First-principles data

Compound & Symmetry & Theory & Remark & Result \\
\hline
Ba$_3$Cu$_2$Sc$_2$O$_5$S$_2$ & I4/mmm & DFT (r2SCAN) & - & bulk over shear modulus 1.87; longitudinal sound speed 5.39 km/s; transverse sound speed 3.01 km/s; mean sound speed 3.35 km/s; Debye temperature 391 K; minimum lattice thermal conductivity 0.97 W/(m K) \\
Rh$_5$IrB$_4$ & C2/m & DFT (r2SCAN) & - & colour CIELAB (L*) 77; colour CIELAB (a*) 2; colour CIELAB (b*) 7; colour CIELAB (C*) 7 \\
C10H12CuN8O & P-1 & r²SCAN+rVV10 & - & mean Bader basin volume (Cu) 10.6 Å³; mean Bader basin volume (C) 11.0 Å³; mean Bader basin volume (O) 17.7 Å³; mean Bader basin volume (N) 14.0 Å³; mean Bader basin volume (H) 5.3 Å³ \\
SrCl$_6$F$_2$ & P$\bar{1}$ & r²SCAN+rVV10 & - & electron mass within layers 0.34 m_e; electron density of states mass 3.2 m_e; effective density of conduction states at 300 K 1.4e+20 per cm³; distance to the next conduction band 1.14 eV; hole mass 0.88 m_e; hole mass within layers 0.59 m_e \\
MgV$_8$O$_{20}$ & Pm & r²SCAN+U+rVV10 & - & mean Bader basin volume (Mg) 5.0 Å³; mean Bader basin volume (V) 7.0 Å³; mean Bader basin volume (O) 14.7 Å³ \\
CuPd$_3$O$_6$ & P1 & r²SCAN+U & - & volume 11.3 Å³ per atom \\
Li$_5$NiMn$_2$O$_8$ & C2/m & r²SCAN+U & - & site moments (Ni) 1.05 μB; site moments (Mn) 2.61 μB \\
C$_4$H$_{12}$N$_4$O$_6$ & C2/c & r²SCAN+rVV10 & - & gap slope with pressure -22.4 meV/GPa; calculated gap slope with log volume 0.35 eV; calculated least direct gap slope with log volume 0.35 eV; hydrostatic bulk modulus 15.6 GPa \\
LiPuBr$_3$ & P2$_1$/m & r²SCAN+rVV10 & - & volume 29.1 Å³ per atom \\
Cs2LiVS4 & Fddd & r²SCAN+rVV10 & - & electron density of states mass 2.2 m_e; effective density of conduction states at 300 K 8.3e+19 per cm³; distance to the next conduction band 0.00 eV; hole mass 2.5 m_e; hole density of states mass 4.8 m_e; effective density of valence states at 300 K 2.7e+20 per cm³ \\
Ba2OS & R-3m & r²SCAN+rVV10 & - & electron density of states mass 1.2 m_e; effective density of conduction states at 300 K 3.1e+19 per cm³; distance to the next conduction band 2.91 eV; hole mass 1.2 m_e; hole density of states mass 2.5 m_e; effective density of valence states at 300 K 1e+20 per cm³ \\
CaCeBr6 & C2/m & r²SCAN+rVV10 shifted to the HSE06 gap & - & refractive index at 589 nm (along b) 2.10; refractive index at 589 nm (at 52° from c) 2.16; refractive index at 589 nm (at 35° from a) 2.21 \\
CsCl-type NdCd & - & DFT (r2SCAN) & - & colour CIELAB (L*) 77; colour CIELAB (a*) 0.00; colour CIELAB (b*) 5; colour CIELAB (C*) 5 \\
KSnF$_5$ & C2/c & hybrid DFT (HSE06) & - & calculated least direct gap 7.21 eV; calculated band gap with spin-orbit coupling 7.21 eV; calculated least direct gap with spin-orbit coupling 7.21 eV \\
C$_{15}$H$_{10}$F$_6$S$_2$ & P$\bar{1}$ & r²SCAN+rVV10 & - & electron mass (at 2° from [1−1−1]) 4.3 m_e \\
CdVO3Cl & Pnma & hybrid DFT (HSE06) & - & calculated least direct gap 4.20 eV; calculated band gap with spin-orbit coupling 4.04 eV \\
Li3U3S8 & R-3m & DFT (r2SCAN) & - & sizes of spin moments (with spin-orbit coupling, U) 1.55 μB; net spin moment (with spin-orbit coupling) 4.67 μB per formula unit \\
MgNi7Sb2 & I4/mmm & DFT (r2SCAN) & - & magnetisation 0.067 T; spin polarisation at Fermi level -43 % \\
Ag$_2$Cu$_2$F$_7$ & Cm & r²SCAN+U & - & formation energy -1.50 eV per atom \\
NaZnSbS3 & P21/m & r²SCAN+rVV10 & - & hole mass (along b) 0.58 m_e; hole mass (normal to the ab plane) 2.2 m_e; hole mass (along a) 5.5 m_e \\
Nb$_5$IrPt$_4$ & P4/mmm & DFT (r2SCAN) & metallic, and in good metals electrons carry most of the heat & bulk over shear modulus 2.08; longitudinal sound speed 5.29 km/s; transverse sound speed 2.86 km/s; mean sound speed 3.20 km/s; Debye temperature 377 K; minimum lattice thermal conductivity 0.96 W/(m K) \\
C$_8$H$_{12}$CuN$_2$O$_8$S$_2$ & P2$_1$/c & r²SCAN+rVV10 & - & net magnetic moment 0.03 μB per atom \\
Rb$_3$ClF$_2$ & Immm & r²SCAN+rVV10 shifted to the HSE06 gap & - & refractive index at 589 nm (along a) 1.49; refractive index at 589 nm (along b) 1.50; refractive index at 589 nm (along c) 1.49 \\
Hf$_2$Ti$_3$Zn$_3$ & Pmmm & DFT (r2SCAN) & - & shear modulus 52.7 GPa; Young's modulus 136 GPa; Poisson ratio 0.29; density 8.43 g/cm³; hydrostatic bulk modulus 106 GPa; universal anisotropy index 1.2 \\
Sr$_2$FeF$_7$ & P2$_1$/c & r²SCAN+U & - & electrons per atom (filled shells, Fe 3d) 5.5; band centre from the valence band top (filled shells, Fe 3d) -4.82 eV; electrons per atom (filled shells, F 2p) 5.7; band centre from the valence band top (filled shells, F 2p) -1.48 eV \\
K$_2$VF$_5$ & Immm & r²SCAN+U shifted to the HSE06 gap & - & refractive index at long wavelengths 1.43; electronic permittivity 2.04; refractive index at 589 nm 1.44; birefringence at long wavelengths 0.034; birefringence at 589 nm 0.036; Abbe number 76 \\
Sc3RuRh2 & P4/mmm & DFT (r2SCAN) & - & interband ε2 (0.5 eV) 80; interband ε2 (0.75 eV) 49; interband ε2 (1 eV) 34; interband ε2 (1.25 eV) 23; interband ε2 (1.5 eV) 17; interband ε2 (2 eV) 10 \\
FrTa(PO$_4$)$_2$ & C2/m & DFT (r2SCAN) & - & r2SCAN gap without the coupling 3.94 eV \\
CeSe2S & P21/m & r²SCAN+rVV10 & - & electron mass within layers 11 m_e; electron density of states mass 20 m_e; effective density of conduction states at 300 K 2.3e+21 per cm³; distance to the next conduction band 0.00 eV; hole mass 3.2 m_e; hole mass within layers 2.4 m_e \\
hcp Sc & - & DFT (r2SCAN) & - & interband ε2 (3 eV) 8.9; interband ε2 (5 eV) 2.4 \\
TaMnRh2 & I4/mmm & DFT (r2SCAN) & - & quadrupole coupling size (Mn) 4.47 MHz; highest NQR line (Mn) 1.34 MHz; field gradient Vzz (Rh) 2.18 ×10²¹ V/m²; field gradient's asymmetry (Rh) 0.26 \\
HfVTe$_4$ & P2/m & r²SCAN+rVV10 & - & mean Bader basin volume (Hf) 14.5 Å³; mean Bader basin volume (V) 11.9 Å³; mean Bader basin volume (Te) 37.0 Å³ \\